Calculated properties

At the DFT-r2SCAN level, orthorhombic Y<sub>3</sub>TeO<sub>7</sub> [Cmcm] shows a reflectivity (450 nm) of 16 %, a reflectivity (550 nm) of 14 %, a reflectivity (633 nm) of 13 % and a reflectivity (650 nm) of 12 %.

According to DFT-r2SCAN, orthorhombic Nb<sub>4</sub>Ir<sub>5</sub>Ga [Pmmm] has an interband part of Im ε(ω) at a photon energy of 0.5 eV of 81, an interband part of Im ε(ω) at a photon energy of 0.75 eV of 55, an interband part of Im ε(ω) at a photon energy of 1 eV of 33, an interband part of Im ε(ω) at a photon energy of 1.25 eV of 20, an interband part of Im ε(ω) at a photon energy of 1.5 eV of 15 and an interband part of Im ε(ω) at a photon energy of 2 eV of 27.